Formula & Case & Method & Remark & Mo 3d5/2 binding energy (referenced to the Fermi level, calibrated to one measured line) [eV] & Mo 3d5/2 BE shift from the substrate signal [eV] \\
\hline
uncovered (110) face of molybdenum & surface Mo atom (bonded to 10 Mo, and to 2 O of the adsorbate; 0.2 Å above the adsorbate-free surface's top heavy atom) beside intact adsorbed 2,2,6,6-tetramethyl-3,5-heptanedione (enol), surface coverage 0.65 nm⁻² & RPBE ΔSCF on r2SCAN+rVV10 geometries & its lab check passed, but had no case like this & 228.04 & 0.15 \\